Q: What does DFT-r2SCAN give for a neutral vacancy on the As sublattice (V_As) (site 3 of 3) in ordered GaAs0.6Sb0.4 (#8) (30-atom cell) (remark: doubtful: the moment doesn't fit the electron count, so bands are partly filled on this k-mesh)?
A: The total spin moment ms of the cell is 0.549 μB and the largest single-site spin moment (m_max) is 0.043 μB.

Q: What does DFT-r2SCAN give for SnPb5O8 (#94)?
A: The formation energy is -1.35 eV atom⁻¹.

Task: estimate the DFT-PBEsol result for Fe4TeSeO12 (#65).
Answer: mean atomic volume 9.5 A^3/atom

Q: What does revPBE give for ordered Sc0.5In0.5N (#59) (remark: doubtful: it includes the strain energy of another functional's geometry)?
A: The formation energy is -0.59 eV atom⁻¹.

Task: estimate the HSE06@PBE result for a (100) slab of In2GaP3 (#119) (8.1 Å film).
Answer: ionization energy 5.60 eV

Q: What does DFT-PBEsol give for a (001) slab of cubic ScN (6.7 Å film)?
A: The E_surf is 1.36 J m-2.

Task: estimate the DFT-PBE result for In2BN3 (#36) (remark: doubtful: it includes the strain energy of another functional's geometry).
Answer: E_mix (ref. InN and BN, both P63mc) 226.4 meV per atom

Task: estimate the SCAN result for La3CuGeSe7 (#173).
Answer: theoretical largest Eg near the Fermi energy 1.433 eV and theoretical HOMO-LUMO energy gap ΔEHL 1.433 eV
Experiment gives it a band gap of 2.0 eV (hexagonal, approximate value).